LAK on r2SCAN geometries predicts that an O atom (bonded to 2 In and 2 Zn; 3.44 Å from the defect) at an O vacancy (charge +2; the missing O was bonded to 2 In and 1 Zn; nearest metals In at 2.0 Å, In at 2.1 Å, Zn at 2.3 Å, Ga at 3.1 Å and Zn at 3.2 Å) in amorphous InGaZnO4 of low density (5.24 g/cm³) (remark: such values missed their lab check; a learned potential made the glass; includes a lasting rearrangement of the glass; the sign means little, as η is near 1) has a ¹⁷O NMR quadrupolar coupling parameter C_Q of -3.63 MHz.

LAK on r2SCAN geometries predicts that an O atom (bonded to 3 In; 3.81 Å from the defect) at interstitial H (charge +1; as a hydroxyl; nearest metals In at 2.6 Å, In at 2.7 Å, In at 2.8 Å, Ga at 3.0 Å and In at 3.2 Å) in amorphous oxide with a metal composition of In:Ga:Zn = 10:1:1 (remark: such values missed their lab check; a learned potential made the glass) has a ¹⁷O NMR quadrupolar coupling parameter C_Q of 4.56 MHz.